Computed values

Compound; Symmetry; Functional; Elastic Debye temperature θD [K]
GaSe4V; Pnc2; DFT (PBEsol); 278.2